1. Li1 Na1 O6 Te1 Ti1 [R3]: HSE strong-absorption edge at α = 10 × 10⁴ cm⁻¹ 5.280 eV, 589 nm reflectivity 8.755 %, RI at 589 nm 1.840, extinction coefficient k at 589 nm 0.000, RI at 193 nm 2.032, extinction coefficient k at 193 nm 0.770
2. Ga4 N1 P1 Sb2 [R3m]: PET-MAD-S 1.6 (machine-learned potential) elastic stiffness constant C11 57.55 GPa, elastic stiffness constant C12 89.24 GPa, elastic stiffness constant C13 42.69 GPa, elastic stiffness constant C33 141.8 GPa, elastic stiffness constant C44 27.21 GPa
3. C18H12Br4 [P-1]: rVV10 (remark: doubtful) direction-averaged hole mass m_h (harmonic mean) 0.487 m₀
4. Cl3 Cs1 Na2 [P-3m1]: AK13 calculated direct gap E_g,dir 7.767 eV